First-principles data

rhombohedral Ni3 Pt1 Sc4(11-20) surface (R-3m, rhombohedral), 8.9-Å-thick slab; HSE06; calculated electronic band gap 0.00 eV